Simulation summary

According to DFT-r2SCAN, a Ga atom (bonded to 4 O; 3.61 Å from the defect) at an O vacancy holding one H (charge +1; as H on metal; the missing O was bonded to 1 In and 2 Ga; nearest metals Ga at 1.8 Å, Ga at 2.2 Å, In at 3.3 Å, In at 3.4 Å and Ga at 3.5 Å) in a-InGaZnO (In:Ga:Zn = 1:2:1) (remark: such values missed their lab check; a learned potential made the glass) has a quadrupole coupling C_Q of ⁷¹Ga of 16.3 MHz and a field-gradient asymmetry η of 0.84.

At the r²SCAN+rVV10 level, the previously adsorbate-free (111) face of Cu2O loaded with 4.8 HBr per square nanometer (1.24 nm² surface cell) (remark: a rebuilt layer, which a real surface needn't reach) shows a shift of the vacuum level from the unmodified surface (against the potential deep in the slab) of 0.71 eV.

According to r²SCAN+rVV10, a free-standing (001) film of 6 cation layers cut from polar orthorhombic (Pca21) ZrO2 (polar axis c, with 1 × (O replaced by 2 Cl) on each face per 27 Å² cell, faces named by its polarization as cut) (remark: not checked against measurements; the film left that phase as it relaxed, and what it became depends on the search; rough, as the bare film leaves this phase) has an energy change from the bare film (per O replaced by 2 Cl, taking up HCl and giving off H2O, negative if favorable) of -1.050 eV.

At the r²SCAN+rVV10 on rev-vdW-DF2 geometries level, an ordered monolayer of the alkyne C8H6 (R-C≡CH → RCC* + ½ H2, R = phenyl) on bare Ir(111) surface (5.24 × 10¹⁴ molecules/cm², 2 per cell) (remark: this kind of calculation missed its lab check; such changes were mostly too negative) shows a change in work function on coating of -2.60 eV.

At the LC-ωPBE-D3(BJ)/SMD//B3LYP-D4 level, the aqueous cleavage of the Si-N bond of Si(CH3)3-NHSiH3 (a cluster model of SiCN) by F⁻ with NH4⁺ (3 further explicit waters, etchant at 1 mol/L, its parts already together, associative path) (remark: this method missed its lab check; the change with temperature is unreliable; ωB97M-V's Si-N barriers are far below those from measured etch rates) shows a log10 of the Eyring rate per bond in s⁻¹ (80 °C, 1 mol/L of preassociated etchant) of 0.8.

According to rev-vdW-DF2, the reaction Hf(NH3)F2* → Hf(NH2)F2* + H* on Hf/N-terminated HfN(100) (remark: this method puts whole depositions too far uphill) has a reaction energy (each species adsorbed separately) of -0.95 eV.

At the ωB97M-V//ωB97X-D3(BJ) level, the gas-phase dissociation TiCl3(hfac)⁺ → TiCl2(hfac) + Cl⁺ (hfac: hexafluoroacetylacetonato) (remark: not checked against measurements) shows a dissociation energy at 0 K of 5.83 eV.

At the HSE06 on r²SCAN geometries level, an O atom (bonded to 2 In and 2 Ga; 3.61 Å from the defect) at interstitial H (charge +1; as a hydroxyl; nearest metals Ga at 2.5 Å, In at 2.6 Å, Ga at 2.6 Å, In at 2.7 Å and In at 2.9 Å) in amorphous In-Ga oxide (In:Ga = 1:2) (remark: such values missed their lab check; a learned potential made the glass) shows a quadrupole coupling C_Q of ¹⁷O of 3.87 MHz.

At the r²SCAN+rVV10 level, a Si atom (in SiH3; bonded to 3 H, and to N of the surface) of reacted Si2H6 (split into H5NSi (with NH2 from the slab, with no bond to the surface) and SiH3 (on Si)) on Si(100)-(2×1), with one NH2 and one H on each dimer, and every NH2 on the same side of the row (coverage 0.85 per nm²) (remark: other products may be lower) shows a shortest bond length Si-H of 1.48 Å, a longest bond length Si-H of 1.49 Å, a bond length Si-N (to the surface) of 1.72 Å and a height above the adsorbate-free surface's top heavy atom of 3.0 Å.

According to DFT-r2SCAN, a Ga atom (neighbours O at 1.95, 1.98, 2.07, 2.12 and 2.13 Å; H at 1.71 Å; nearest metal Ga at 2.69 Å; 1.71 Å from the defect) at an O vacancy holding two H (charge 0; as two H on metals; the missing O was bonded to 3 Ga; nearest metals Ga at 1.7 Å, Ga at 1.9 Å, Ga at 2.1 Å, Zn at 2.9 Å and Ga at 3.0 Å) in amorphous Ga-Zn oxide (Ga:Zn = 5:1) (remark: not checked against measurements; a learned potential made the glass; with the core hole its sign may differ) has an initial-state Ga 1s binding-energy shift (relative to its element's mean in the defect-free film) of -0.01 eV and an initial-state Ga 1s binding-energy shift (relative to the same atom without the defect) of 0.14 eV.

According to RPBE//rev-vdW-DF2, the bond scission of adsorbed SiHCH3 that gives CH3* and SiH* on the Si-terminated (110) surface of Mo5Si3 has an activation barrier from the adsorbed reactant of 1.61 eV.

According to ωB97M-V/SMD//B3LYP-D4, the reaction of the OH⁻ anion with AlF2(H2O)–NHAl(OH)2(H2O) (model compound for AlN) that cleaves the Al–N linkage in water (hydrolysis reaction, 3 additional explicit waters, etchant concentration 1 mol/L) (remark: this method missed its lab check; the change with temperature is unreliable; the metal has fewer neighbors than in many solids, so may react far more easily than its film; the metal may hold too few waters; ωB97M-V's barriers on metals are below measured ones; forms with a further bridge, which can be much lower, were left out) has a Gibbs energy barrier at 80 °C (largest rise from the reactants or any minimum reached first) of 39.0 kJ/mol and a log10 of the Eyring rate per bond in s⁻¹ (80 °C, 1 mol/L of etchant) of 7.1.

According to r²SCAN on HSE06 geometries, a substitutional Mn impurity at the Ga site (Mn(Ga)) in wurtzite GaN (space group P63mc) (charge +1, spin 3/2, about Cs symmetry, nucleus: Mn with 4 N at 1.87 to 1.91 Å, part of the defect and with the most spin) (remark: not checked against measurements) has a quadrupole coupling eQVzz/h of ⁵⁵Mn of 67.7 MHz.

According to HISS, interstitial O near the a-HfO2/a-InGaZn4O7 interface (charge-dependent bonding (+2: 3 Hf + 1 O, -2: 4 Hf), 2.4 Å within a-HfO2 from interface 1) (remark: one site in one model; a metastable level in HSE06; the defect moves or rebonds away from this site; its depth differs with its charge; the same calculation in HSE06 missed its lab check) has a transition level above valence band of amorphous InGaZn4O7 (+2/+1) of 2.52 eV.

According to DFT-PBEsol, Ga-doped antipolar orthorhombic Pbca ZrO2 with 6.25% Ga on the cation sites and 1.56% charge-compensating O vacancies on the O sites (lattice-matched to the polar phase's (111) plane under +1% biaxial strain, own minimum-energy orientation, cation disorder from a single Zr30Ga2O63 SQS) (remark: not checked against measurements) has a shortest edge of the pseudocubic cell of 5.034 Å, a middle edge of the pseudocubic cell of 5.091 Å and a longest edge of the pseudocubic cell of 5.250 Å.

According to HSE06-D3//r²SCAN+rVV10, Hf(NMe2)4 adsorbed on β-Si3N4(10-10) with 4.5 NH2 and 4.5 NH per nm² (adsorbed without dissociation, 0.76/nm²) (remark: not checked against measurements) has an adsorption energy (negative if bound) of -1.26 eV.

At the DFT-PBEsol level, the band of the bend of OH bonded to Si (2 modes per cell) at the reacting site before the step O-HfI3* + NH3 → O-HfI2(NH2)* + HI (earlier: HfI4 binds at O-H and loses I as HI) on hydroxylated (101) face of α-cristobalite SiO2 with 4.9 OH nm⁻² present as single silanols (cell area 1.6 nm²) (remark: not checked against measurements; rough, from few k-points) shows an infrared intensity (per cell, summed over both in-plane directions) of 220 km/mol.

According to rev-vdW-DF2, the CoH(PF3)4* → CoH(PF3)3* + PF3* step on a mixed Co/Si-terminated CoSi(100) slab carrying 10.2 co-adsorbed H per nm² (surface cell area 1.56 nm²) (remark: this method missed its lab check on clean surfaces' barriers; only an estimate, as no saddle converged) has an activation barrier from the adsorbed reactant of 2.16 eV and an energy of the transition state relative to the gas-phase reactant of 1.57 eV.

At the ωB97M-V/SMD//B3LYP-D4 level, TS2 of the aqueous Ga(NH2)2(NH3)-NHGa(NH2)2(NH3) + F⁻ reaction (Ga–N cleavage, cluster model of GaN) (3 further explicit waters, etchant at 1 mol/L, a path on which the metal first binds the new group; at this point: Ga-N breaks) shows a Ga-N Wiberg bond order (bond to the leaving group) of 0.12, an intrinsic atomic orbital charge on the central Ga of 1.21 e and an intrinsic atomic orbital charge on the leaving N of -0.99 e.

At the RPBE//rev-vdW-DF2 level, cleavage of SiH3CH3* into SiH2CH3* + H* on a Mo3Si(110) slab terminated by Si and pre-covered by 3.7 N(CH3)2 per nm² (surface cell area 1.35 nm²) (remark: the layer rearranges into a higher form than its reference, and a lower one may exist; the search may have missed a lower arrangement of the layer) shows an activation barrier from the adsorbed reactant of 0.30 eV, a reverse activation barrier from the separately adsorbed products of 0.28 eV, an energy of the transition state relative to the gas-phase reactant of -0.07 eV and an energy of the transition state less that on the clean surface, both relative to the gas of 0.37 eV.

At the DFT-HSE06 level, Si on Al's site next to a vacancy of N in wurtzite AlN (space group P63mc) (charge -1, spin 1/2, about Cs symmetry, nucleus: Al with 4 N at 1.89 to 1.91 Å, 3.33 Å from the atom with the most spin, mean of 2 alike) (remark: the isotropic part lacks core polarization) shows an isotropic ²⁷Al hyperfine coupling a of 17.7 MHz and an axial ²⁷Al hyperfine coupling b (A∥ = a + 2b) of 1.11 MHz.

At the ωB97M(2) with measured sublimation enthalpies and rev-vdW-DF2's formation energy of the solid level, the reaction Co(acac)3(g) + 3/2 Al(CH3)2Cl(g) → CoAl(s) + 1/2 AlCl3(g) + 9/2 C2H4(g) + 6 CO(g) + 3 CH4(g) (acac: acetylacetonate) (remark: the same calculation in ωB97M-V missed its lab check) shows a reaction enthalpy at 298 K of 5.77 eV.

At the RPBE//r²SCAN+rVV10 level, the reaction Hf* + F* + Zn(C2H5)2(g) → Hf(C2H5)* + ZnF(C2H5)(g) at a top Hf atom (originally bonded to 6 F; already out on the surface, 6.3 Å from its lattice site) on surface-fluorinated monoclinic HfO2(-111) (F coverage: 18.3 atoms/nm²) (rebuilt surface, 1.31 nm² simulation cell) (remark: not checked against measurements; the surface has many rebuilt forms, and lower ones may exist; the surface is metastable, as it has a lower form) shows a reaction energy of the ligand's uptake of 1.22 eV.

According to rev-vdW-DF2, chd(ads) → cyclo[CH2CHCHCHCHCH](ads) + H(ads) on F-precovered Rh(111) (9.9 F per nm²) (1.01 nm² cell, chd: 1,3-cyclohexadiene) (remark: this method missed its lab check on clean surfaces' barriers; the clean surface's value is doubtful) has an energy of the transition state less that on the clean surface, both relative to the gas of -0.42 eV.

At the r²SCAN on HSE06 geometries level, a Sr–vacancy defect pair (Sr(Hf)–V(O)) in baddeleyite-type HfO2 (charge +1, spin 1/2, on the O site with 3 Hf at a mean 2.08 Å, about C1 symmetry, nucleus: Hf with 7 O at 2.05 to 2.19 Å, 2.06 Å from the atom with the most spin) (remark: this charge is never the stable one) shows a net spin on the atom (in its Voronoi cell) of -0.021 electrons.

At the r²SCAN ΔSCF on r²SCAN+rVV10 geometries level, a C atom (bonded to H, 2 C and Ru; one of 4 alike) of intact adsorbed tricarbonyl(1,3-cyclohexadiene)ruthenium on bare RuAl(110) (coverage 1.00 per nm²) (remark: not checked against measurements) shows a core-level C 1s binding-energy shift (relative to C bonded to H, 2 C and Ru in gaseous Ru(chd)(CO)3, a mean over 4 such atoms, after adding the adsorbate-free surface's work function) of -1.98 eV, an initial-state part of the C 1s shift (relative to C bonded to H, 2 C and Ru in gaseous Ru(chd)(CO)3, a mean over 4 such atoms, after adding the adsorbate-free surface's work function) of 0.34 eV and a final-state (screening) part of the C 1s shift (relative to C bonded to H, 2 C and Ru in gaseous Ru(chd)(CO)3, a mean over 4 such atoms, after adding the adsorbate-free surface's work function) of -2.32 eV.

At the PBEsol with a finer k-mesh on r²SCAN+rVV10 geometries level, a short-circuited Ru(0001)/HfO2(111)/Ru(0001) capacitor with a polar Pca2_1 film (6 cation planes thick, hcp Ru strained to fit the film, abrupt single-domain model, polarization counted from cubic fluorite, with 1/2 O removed and 1/2 N added for each outermost cation at its top interface, at the top electrode) (remark: the same calculation in r2SCAN+rVV10 missed its lab check; includes any change in the interface's bonding) shows a change in the electron barrier on polarization switching (pointing away from the electrode minus toward it) of 0.11 eV.

At the DFT-r2SCAN level, a suspended 0.81 nm diameter [110]-oriented nanowire of Mo3Al (space group Pm-3n) (Al6Mo18 per period, 24 atoms in total) (remark: magnetic here, unlike the bulk, perhaps spuriously) shows a mean change in bond length on relaxing from the ideal cut of -2.6 % and a largest distance between nuclei across the wire of 7.2 Å.

According to harmonic transition-state theory on r²SCAN+rVV10//rev-vdW-DF2, the reaction Ru(cymene)(tmm)* → Ru(cymene)* + tmm* on Ru(0001) precovered with 7.5 NH per nm² (1.59 nm² cell, cymene: p-cymene, tmm: trimethylenemethane) (remark: the same calculation in rev-vdW-DF2 missed its lab check on clean surfaces' barriers; the layer has a lower arrangement that the search missed; the layer rearranges into a lower form than its reference; only an estimate, as no saddle converged; may be too fast, as any rise to the separated fragments isn't counted) has a log10 of the forward rate constant in s⁻¹ (200 °C) of -15.2, a log10 of the forward rate constant in s⁻¹ (300 °C) of -10.6, a log10 of the forward rate constant in s⁻¹ (400 °C) of -7.3 and a log10 of the reaction probability per collision from the gas (300 °C, if the layer doesn't block it) of -18.9.

According to DFT (LDA), cation-codoped polar orthorhombic HfO2 containing La (3.12% of cation sites) and P (3.12% of cation sites) (no applied stress, one SQS realization with cell contents Hf30LaPO64) (remark: not checked against measurements) has a Hill bulk modulus of 217 GPa and a Hill shear modulus of 105 GPa.

According to LAK on r²SCAN geometries, an O atom (bonded to 1 Ga and 3 Zn; to 1 Ga and 2 Zn without the defect; 3.06 Å from the defect) at an O vacancy holding two H (charge 0; as two H on metals; the missing O was bonded to 2 Ga and 1 Zn; nearest metals Ga at 1.7 Å, Ga at 2.9 Å, Ga at 3.1 Å, Zn at 3.6 Å and Ga at 3.7 Å) in amorphous GaZnO_x (Ga/Zn = 1/1) (remark: such values missed their lab check; a learned potential made the glass; includes a lasting rearrangement of the glass; the sign means little, as η is near 1) has a quadrupole coupling C_Q of ¹⁷O of 2.13 MHz.

According to DFT-HSE06, a substitutional Bi impurity at the Ti site (Bi(Ti)) in Pb2ZrTiO6 (space group R3m) (remark: this method missed its lab check) has a highest stable charge of 1 e and a lowest stable charge of -1 e.